Computed values

Compound; System; Functional; Result
the third intermediate in the aqueous cleavage of the Si-N bond of Si(OH)3-NHSiH3 (a cluster model of silicon nitride) by NH3; "3 further explicit waters, etchant at 1 mol/L, associative path; at this point: adduct"; ωB97M-V/SMD//B3LYP-D4; "WBI of the Si–N bond to the leaving group 0.38; intrinsic atomic orbital partial charge on the central silicon atom 1.80 e; IAO partial charge of the leaving nitrogen atom -0.93 e"
intermediate in the aqueous cleavage of the Si-N bond of Si(OH)3-NH2 (a cluster model of silicon nitride) by HF; "3 further explicit waters, etchant at 1 mol/L, associative path; at this point: adduct"; ωB97M-V/SMD//B3LYP-D4; "WBI of the Si–N bond to the leaving group 0.44; intrinsic atomic orbital partial charge on the central silicon atom 1.92 e; IAO partial charge of the leaving nitrogen atom -0.78 e; Si–F Wiberg index for the newly created bond 0.51"
the fifth transition state in the aqueous cleavage of the Si-N bond of Si(NH2)3-N(SiH3)2 (a cluster model of silicon nitride) by HF with HCl; "3 further explicit waters, etchant at 1 mol/L, its parts already together, associative path; at this point: 2 H transfers"; ωB97M-V/SMD//B3LYP-D4; "WBI of the Si–N bond to the leaving group 0.44; intrinsic atomic orbital partial charge on the central silicon atom 1.76 e; IAO partial charge of the leaving nitrogen atom -1.10 e"
the fifth intermediate in the aqueous cleavage of the Si-N bond of Si(NH2)3-N(SiH3)2 (a cluster model of silicon nitride) by HF with HCl; "3 further explicit waters, etchant at 1 mol/L, its parts already together, associative path; at this point: adduct"; ωB97M-V/SMD//B3LYP-D4; "WBI of the Si–N bond to the leaving group 0.41; intrinsic atomic orbital partial charge on the central silicon atom 1.75 e; IAO partial charge of the leaving nitrogen atom -1.09 e"
intermediate in the aqueous cleavage of the Si-N bond of Si(NH2)3-NHCH3 (a cluster model of SiCN) by water; "3 further explicit waters, in pure water, associative path; at this point: adduct"; ωB97M-V/SMD//B3LYP-D4; "WBI of the Si–N bond to the leaving group 0.35; intrinsic atomic orbital partial charge on the central silicon atom 1.72 e; IAO partial charge of the leaving nitrogen atom -0.62 e; Si–O Wiberg index for the newly created bond 0.58"
TS1 for H3PO4-assisted Si–N hydrolysis of Si(NH2)F2-NHSiH3 (Si3N4 cluster model) in water; "3 further explicit waters, etchant at 1 mol/L, associative path; at this point: Si-O forms"; ωB97M-V/SMD//B3LYP-D4; "WBI of the Si–N bond to the leaving group 0.89; intrinsic atomic orbital partial charge on the central silicon atom 2.00 e; IAO partial charge of the leaving nitrogen atom -1.20 e; Wiberg bond index of the forming Si–O bond 0.08"
third intermediate in the aqueous cleavage of the Si-N bond of Si(OH)3-N(SiH3)2 (a cluster model of silicon nitride) by two HF; "3 further explicit waters, etchant at 1 mol/L, its parts already together, associative path; at this point: adduct"; ωB97M-V/SMD//B3LYP-D4; "WBI of the Si–N bond to the leaving group 0.42; intrinsic atomic orbital partial charge on the central silicon atom 1.90 e; IAO partial charge of the leaving nitrogen atom -1.09 e; Si–F Wiberg index for the newly created bond 0.59"
third transition state in the aqueous cleavage of the Si-N bond of SiH(NH2)2-NHSiH3 (a cluster model of hydrogen-rich nitride or polysilazane) by water; "3 further explicit waters, in pure water, associative path; at this point: H transfer"; ωB97M-V/SMD//B3LYP-D4; "WBI of the Si–N bond to the leaving group 0.39; intrinsic atomic orbital partial charge on the central silicon atom 1.51 e; IAO partial charge of the leaving nitrogen atom -0.95 e"
third transition state in the aqueous cleavage of the Si-N bond of Si(OH)2-NH in the ring Si(OH)2NH(SiH2NH)2 (a cluster model of silicon nitride) by water (helped by H3PO4); "3 further explicit waters, etchant at 1 mol/L, associative path; at this point: H transfer"; ωB97M-V/SMD//B3LYP-D4; "WBI of the Si–N bond to the leaving group 0.62; intrinsic atomic orbital partial charge on the central silicon atom 1.82 e; IAO partial charge of the leaving nitrogen atom -1.10 e"
fourth intermediate in the aqueous cleavage of the Si-N bond of Si(NH2)2F-NHSiH3 (a cluster model of silicon nitride) by H3PO4; "1 further explicit water, etchant at 1 mol/L, associative path; at this point: adduct"; ωB97M-V/SMD//B3LYP-D4; "WBI of the Si–N bond to the leaving group 0.62; intrinsic atomic orbital partial charge on the central silicon atom 1.79 e; IAO partial charge of the leaving nitrogen atom -1.14 e"
TS3 (Si–N bond cleavage by NH3, Si nitride model cluster Si(NH2)3-N(SiH3)2, aqueous phase); "3 further explicit waters, etchant at 1 mol/L, associative path; at this point: Si-N breaks and H transfer"; ωB97M-V/SMD//B3LYP-D4; "WBI of the Si–N bond to the leaving group 0.16; intrinsic atomic orbital partial charge on the central silicon atom 1.72 e; IAO partial charge of the leaving nitrogen atom -1.39 e"
first intermediate in the aqueous cleavage of the Si-N bond of Si(NH2)2(OH)-NHSiH3 (a cluster model of silicon nitride) by HF with H3PO4; "3 further explicit waters, etchant at 1 mol/L, its parts already together, associative path; at this point: adduct"; ωB97M-V/SMD//B3LYP-D4; "WBI of the Si–N bond to the leaving group 0.81; intrinsic atomic orbital partial charge on the central silicon atom 1.84 e; IAO partial charge of the leaving nitrogen atom -1.18 e; Si–F Wiberg index for the newly created bond 0.50"